Calculated properties

Q: What does HSE06@PBE give for AlBNP [#156] (-2% (0001) biaxial strain)?
A: The theoretical band gap is 1.80 eV.

Q: What does GW (G0W0 from PBE) give for In<sub>5</sub>P<sub>4</sub>As [#82]?
A: The theoretical band gap is 0.90 eV.